We ran r2SCAN+D4 on Li2CaOS in P4/mmm and found that its effective mass of electrons is 0.46 mₑ.
We ran mTASK on C6N6O3 in P6_3/m, hexagonal and found that its effective mass of electrons is 2.84 mₑ.
When Cs2PbF2Cl2 in I4/mmm, tetragonal is calculated with DFT (PBEsol), the effective mass of electrons is 0.55 mₑ.
We ran r2SCAN meta-GGA on LiCu3TiSe4 in P-43m and found that its effective mass of electrons is 1.46 mₑ.